hexagonal ZrSe [P-6m2], in the ZrTe lattice
functional: r2SCAN
lowest optical phonon at the zone centre (negative if imaginary): 124.1 cm⁻¹

hexagonal ordered Rb0.5Cs0.5InSe2 [P-6m2], in the RbCsSc2Se4 lattice
functional: PBEsol
lowest optical phonon at the zone centre (negative if imaginary): 33.80 cm⁻¹
mean electronic relative permittivity: 6.998
long-wavelength refractive index (mean over directions): 2.645

tetragonal KMg4SbBi2 [P4/mmm], +2.4% [001] uniaxial strain, lateral dimensions fixed
functional: PET-OMAD-S (machine-learned potential)
lowest optical phonon at the zone centre (negative if imaginary): 41.73 cm⁻¹

Ag2CuZn [C2/m]
functional: LDA
lowest optical phonon at the zone centre (negative if imaginary): 93.87 cm⁻¹

Ba2HfS2Se2 [I4/mmm]
functional: PET-OMat-S (machine-learned potential)
lowest optical phonon at the zone centre (negative if imaginary): 54.34 cm⁻¹
mean lattice thermal conductivity at 300 K: 1.485 W/(m K)
lattice thermal conductivity across the c axis at 300 K: 1.723 W/(m K)
lattice thermal conductivity along the c axis at 300 K: 1.007 W/(m K)
mean lattice thermal conductivity at 300 K with a single isotope of each element: 1.490 W/(m K)

tetragonal CaCo2Si2 [I4/mmm]
functional: PBEsol
lowest optical phonon at the zone centre (negative if imaginary): 217.0 cm⁻¹

rhombohedral KNbO3 [R3m], +0.8% (11-20) biaxial strain
functional: r2SCAN
lowest optical phonon at the zone centre (negative if imaginary): 178.9 cm⁻¹
mean lattice thermal conductivity at 300 K: 9.000 W/(m K)
lattice thermal conductivity across the c axis at 300 K: 9.416 W/(m K)
lattice thermal conductivity along the c axis at 300 K: 8.169 W/(m K)
mean lattice thermal conductivity at 300 K with a single isotope of each element: 9.056 W/(m K)
measured: unstrained KNbO3 (orthorhombic, Amm2): thermal conductivity 4 W/(m K)

orthorhombic Sr3In2SnGe [Imm2], in the Sr3Al2SnGe lattice
functional: PBEsol
lowest optical phonon at the zone centre (negative if imaginary): 39.93 cm⁻¹

ScNaSe2 [R3m]
functional: r2SCAN
lowest optical phonon at the zone centre (negative if imaginary): 80.14 cm⁻¹
mean electronic relative permittivity: 5.692
long-wavelength refractive index (mean over directions): 2.386
birefringence (extraordinary less ordinary index): -0.506

trigonal BaMgO2 [P3121]
functional: PBEsol+D3
lowest optical phonon at the zone centre (negative if imaginary): 80.38 cm⁻¹

tetragonal CuSi2 [P4/mmm]
functional: HSE06
lowest optical phonon at the zone centre (negative if imaginary): 52.94 cm⁻¹

trigonal Mg2Al2S3Te2 [P-3m1], -0.8% (0001) biaxial strain
functional: MACE-MPA-0+D3(BJ) (machine-learned potential)
lowest optical phonon at the zone centre (negative if imaginary): 31.66 cm⁻¹

rhombohedral CaPdSb2O6 [R3]
functional: PBEsol
lowest optical phonon at the zone centre (negative if imaginary): 81.88 cm⁻¹

tetragonal Hf3Ru2Au [P4/mmm]
functional: MACE-MPA-0 (machine-learned potential)
lowest optical phonon at the zone centre (negative if imaginary): 45.89 cm⁻¹

monoclinic NbMoGe4 [C2/m]
functional: SevenNet-0 (machine-learned potential)
lowest optical phonon at the zone centre (negative if imaginary): 16.17 cm⁻¹

hexagonal La2Ni2GeP [P-6m2]
functional: MACE-MPA-0 (machine-learned potential)
lowest optical phonon at the zone centre (negative if imaginary): 79.17 cm⁻¹